DFT results

Formula, Symmetry, Theory, Remark, Heat of formation [eV/atom]
V2WNbSi4, "Pmm2, #25", PBEsol, -, -0.3
HfZrO4, I41md, SevenNet-l3i5 (machine-learned potential), -, -3.4
AlInCu2O4, "P-3m1, #164", WC, -, -1.6
AlGaPSb, "R3m, #160", revTPSS, doubtful: it includes the strain energy of another functional's geometry, -0.2
SnPtInLi, "F-43m, #216", PET-MAD-S 1.6 (machine-learned potential), -, -0.5
SnNiCuAg, "F-43m, #216", MACE-MPA-0 (machine-learned potential), -, 0.1
Ga2TeS, "R-3m, #166", LDA, doubtful: it includes the strain energy of another functional's geometry, -0.3
Cr6GaPb, Pm-3, PBE, -, 0.3
Al2NP, "P3m1, #156", LDA, -, -0.9
SbBa3, "Fm-3m, #225", PBE+D3(BJ), -, -0.4
Ca3PtCrO6, C2/c, PBE+U, -, -2.5
HfZrSrBaO6, "Pmmm, #47", PBE, doubtful: it includes the strain energy of another functional's geometry, -3.3